r²SCAN gives FePd5Te in P4/mmm, no. 123 a Fe-site μ_spin magnitude (incl. SOC) of 3.61 μ_B and a Pd-site μ_spin magnitude (incl. SOC) of 0.17 μ_B.